| Crystal | Space group | System | Functional | Remark | Result |
|---|---|---|---|---|---|
| HgMgTe₂ | #160 | - | HSE06@PBE | - | theoretical VBM–CBM gap 0.95 eV |
| PbGe₃Se₄ | #139 | - | LDA (VWN) | doubtful: it includes the strain energy of another functional's geometry | alloy formation enthalpy from the I4/mmm parent compounds PbSe and GeSe 52.31 meV/atom |
| CoAl₂ | - | thin film exposing the (001) face, ca. 8 Å thick, outermost aluminum exchanged for gallium | PBE | - | average DOS within approximately ±0.2 eV of the Fermi level 0.417 states/eV per atom; spin polarisation near the Fermi level 27.06 %; maximum local spin moment 1.014 μB |
| VNbO4 | I41md | (110) surface, 4.7 Å film | r2SCAN+rVV10 | - | total magnetic moment per atom 0.33 Bohr magnetons per atom |